DFT results

Crystal & Case & Theory & Remark & Result \\
\hline
methylated a-SiO$_{2}$ (SiOCH model) with 2.8 Si-CH$_{3}$ and 1.4 OH per nm² & (1-ethyl-1,4-cyclohexadiene)(ethylbenzene)ruthenium adsorbed, simulation cell cross-section 1.45 nm² & r2SCAN+rVV10 & not checked against measurements; one patch of a glass that a learned potential made; the slab may have a lower form & molecular adsorption energy (negative if bound) -0.91 eV \\
a-Al$_{2}$O$_{3}$-coated a-InGaZnO$_{4}$ & O atom (bonded to 3 Al at 1.74 to 1.90 Å; 2.5 Å from the defect's centre; 5.1 Å into the amorphous Al2O3 from the interface) at an O vacancy (charge 0; 5.1 Å into the amorphous Al2O3 from the interface) in a stack & HSE06 hybrid DFT & one small model of the interface & intrinsic-atomic-orbital (IAO) charge of O (ground state) -0.90 e \\
bare α-Al$_{2}$O$_{3}$ (0001) substrate & surface Al atom (bonded to 5 O; 0.7 Å below the adsorbate-free surface's top heavy atom) beside reacted SiF2 (split into Si (on O) and 2 × F (on Al)), coverage 0.73 × 10¹⁴ cm⁻² & r2SCAN+rVV10 & other products may be lower & shortest bond length Al-O 1.71 Å; longest bond length Al-O 2.12 Å \\
CO-precovered Rh(111) (9.9 CO per nm²) with adsorbed CO$_{2}$ & cell cross-section 1.01 nm^2 & r2SCAN+rVV10//rev-vdW-DF2 & the same calculation in rev-vdW-DF2 missed its lab check on clean surfaces; the slab's lower magnetic state isn't used & adsorption energy (negative if bound) -0.43 eV; change in adsorption energy from the clean surface (positive if weaker) -0.16 eV \\